At the r²SCAN level, a chlorine-on-oxygen substitution (site 3 of 3) in Y2ZrO5 (C2/c) (1 of 20 replaced) shows a net spin magnetization integrated over the cell of 1 μB and a maximum local spin moment of 0.187 μB.
At the r²SCAN level, a neutral chlorine self-interstitial in BaZnCl4 (Pbcn) (supercell of 24 atoms) shows a net spin magnetization integrated over the cell of 1 μB and a maximum local spin moment of 0.559 μB.
At the WC level, a cadmium-on-copper substitution in Ba2CuBiO6 (I4/mmm) (1 of 4 replaced) (remark: doubtful) shows a net spin magnetization integrated over the cell of 0.000 μB and a maximum local spin moment of 0.000 μB.
According to r²SCAN, a manganese-on-titanium substitution in TiNb2Al2 (P4/mbm) (1 of 6 replaced) (remark: doubtful) has a net spin magnetization integrated over the cell of 2.712 μB.
According to SCAN+rVV10, neutral antisite copper on the arsenic sublattice in CuAsO4 (I-4) (supercell of 24 atoms) has a net spin magnetization integrated over the cell of 4 μB and a maximum local spin moment of 0.738 μB.
According to r²SCAN, Zn substituting for Al (site 4 of 5) in GaAl5P5As (P3m1) (1 in 20) (remark: doubtful) has a net spin magnetization integrated over the cell of 0.446 μB and a maximum local spin moment of 0.044 μB.
At the GGA-PBEsol level, the neutral oxygen vacancy (next to 5 Li and 1 Ta) in Li3TaO4 (C2/m) (supercell of 48 atoms) (remark: doubtful: the moment doesn't fit the electron count, so bands are partly filled on this k-mesh) shows a net spin magnetization integrated over the cell of 0.667 μB and a maximum local spin moment of 0.155 μB.
According to GGA-PBEsol, a barium-on-cesium substitution in Cs2GeAs2 (Ibam) (12.5% Ba doping) (remark: doubtful: the moment doesn't fit the electron count, so bands are partly filled on this k-mesh) has a net spin magnetization integrated over the cell of 0.665 μB and a maximum local spin moment of 0.040 μB.
According to GGA-PBEsol, a neutral Sc vacancy (site 1 of 3) in Y2Sc3InN6 (Pmm2) (24-atom cell) (remark: doubtful) has a net spin magnetization integrated over the cell of 0.140 μB and a maximum local spin moment of 0.023 μB.
At the r²SCAN level, the neutral scandium vacancy (site 2 of 4) in YSc4AlN6 (Pm) (supercell of 24 atoms) (remark: doubtful: the moment doesn't fit the electron count, so bands are partly filled on this k-mesh) shows a net spin magnetization integrated over the cell of 1.758 μB and a maximum local spin moment of 0.337 μB.
According to HSE, the neutral sulfur vacancy (next to 2 Co) in CsYbCoS3 (Cmcm) (supercell of 36 atoms) (remark: 4f moments left out) has a net spin magnetization integrated over the cell of 12 μB and a maximum local spin moment of 2.334 μB.
According to GGA-PBEsol, a silicon-on-gallium substitution in GaVO4 (Pnc2) (25% Si doping) has a net spin magnetization integrated over the cell of 1 μB and a maximum local spin moment of 0.346 μB.
At the SOGGA level, an arsenic-on-zinc substitution in hexagonal ZnTiO3 (1 of 8 replaced) shows a net spin magnetization integrated over the cell of 0.963 μB and a maximum local spin moment of 0.201 μB.
According to r2SCAN+D3(BJ), the neutral tantalum vacancy in ScHfTaO6 (P42nm) (supercell of 36 atoms) has a net spin magnetization integrated over the cell of 5 μB and a maximum local spin moment of 1.099 μB.
At the GGA-PBEsol level, neutral antisite sodium on the lead sublattice (site 1 of 2) in ordered K0.5Na0.5PbBr3 (R3) (supercell of 30 atoms) (remark: doubtful) shows a net spin magnetization integrated over the cell of 0.453 μB and a maximum local spin moment of 0.028 μB.
According to r²SCAN, an iron-on-vanadium substitution in Y2VO5 (C2/c) (1 of 4 replaced) (remark: doubtful: the cell isn't fully relaxed) has a net spin magnetization integrated over the cell of 7 μB and a maximum local spin moment of 3.775 μB.
At the LDA level, a zirconium-on-magnesium substitution (4-fold site) in Mg2SiO4 (Cmc21) (1 of 12 replaced) (remark: doubtful: the moment doesn't fit the electron count, so bands are partly filled on this k-mesh) shows a net spin magnetization integrated over the cell of 1.77 μB and a maximum local spin moment of 1.133 μB.
According to r2SCAN+rVV10, a cadmium-on-gallium substitution (site 2 of 2) in monoclinic Ga2S3 (Cc) (1 of 12 replaced) (remark: doubtful) has a net spin magnetization integrated over the cell of 0.333 μB and a maximum local spin moment of 0.085 μB.
According to GGA-PBEsol, W substituting for Lu (site 2 of 2) in Lu2SiO5 (P21/c) (1 in 8) has a net spin magnetization integrated over the cell of 3 μB.
According to BLYP, a bismuth-on-tellurium substitution in ordered Mg0.25Cd0.75Te (P-43m) (1 of 16 replaced) (remark: doubtful: the moment doesn't fit the electron count, so bands are partly filled on this k-mesh) has a net spin magnetization integrated over the cell of 0.673 μB and a maximum local spin moment of 0.124 μB.
According to PBEsol+SOC, the neutral aluminum vacancy (site 7 of 8) in ordered AlP0.125As0.625Sb0.25 (Pm) (supercell of 64 atoms) (remark: doubtful: the moment doesn't fit the electron count, so bands are partly filled on this k-mesh) has a net spin magnetization integrated over the cell of 0.683 μB, a maximum local spin moment of 0.131 μB and a largest magnitude of the atomic orbital moment μ_L of 0.003 μB.
At the TM level, a phosphorus-on-oxygen substitution (site 3 of 3) in MgY2HfO6 (P21/c) (1 of 24 replaced) shows a net spin magnetization integrated over the cell of 1 μB and a maximum local spin moment of 0.306 μB.
According to LDA, a niobium-on-hafnium substitution (site 2 of 4) in ordered HfS1.25Se0.75 (P3m1) (1 of 12 replaced) (remark: doubtful: the moment doesn't fit the electron count, so bands are partly filled on this k-mesh) has a net spin magnetization integrated over the cell of 0.610 μB and a maximum local spin moment of 0.281 μB.
According to WC, Sr substituting for K (site 1 of 2) in K2TlAsCl6 (R3) (1 in 6) has a net spin magnetization integrated over the cell of 1 μB and a maximum local spin moment of 0.355 μB.